Calculations on La3NiSi3 [Imm2] with r2SCAN (remark: the magnetic order is undecided) yield a total magnetic moment per atom of 0.1 μ_B/atom. Calculations on Fe2GeSi [P4/mmm] with r2SCAN+rVV10 yield a bulk elastic modulus of 242 GPa. With G0W0 from r2SCAN, we obtain for Hf3Cu4Si2 [P-62m] an inelastic lifetime τ of 2 eV electrons in the G0W0 approximation of 7.1 fs, an electron inelastic mean free path λ at 2 eV in the G0W0 approximation of 1.9 nm, an electron inelastic mean free path λ at 5 eV in the G0W0 approximation of 0.8 nm, a G0W0 hole lifetime at 2 eV of 9.2 fs and a hole λ_inel (2 eV, G₀W₀) of 2.4 nm. Calculations on MoOF3 [Cmcm] with r2SCAN yield a bulk elastic modulus of 63 GPa. With r2SCAN, we obtain for RhPd2Be3 [P4/mmm] a mean interband contribution to Im ε between 800 and 2500 nm of 18.5, an average C_abs/V of a small sphere in water (λ = 700–1350 nm) of 6.1 μm² per μm³ and an average C_abs/V of a small sphere in water (λ = 400–700 nm) of 16.9 μm² per μm³. Calculations on the (10-1) surface of β-Sr2SiO4 [P21/c] with r2SCAN yield a γ_surf of 0.9 J/m^2. Calculations on Cd3TeSe2 [P3m1] with HSE06 yield a computed bandgap of 1.0 eV. With r2SCAN, for one domain at 0 K, we obtain for Mg2Zn3SeS4 [I-4m2] a magnitude of d33 along [001] of 0.0 pC/N. With r2SCAN, we obtain for Hf5NbC6 [C2/m] a total magnetic moment per atom of 0.0 μ_B/atom. Calculations on ThCoSn [P-62m] with r2SCAN+rVV10 yield a hyperbolic window width ΔE of 0.00 eV, a chroma in the L*a*b* color space of 2, a L* of 78.4, a redness (a*) of 2, a b* color value (+ yellow, − blue) of -2 and a plasma energy (minimum over polarisation directions) of 1.59 eV. Calculations on ZnAl3 [Pm-3m] with r2SCAN yield a bulk elastic modulus of 89 GPa. Calculations on CuHg2AlS4 [I-4] with DD-RSH-CAM with spin-orbit coupling yield a computed bandgap of 1.8 eV.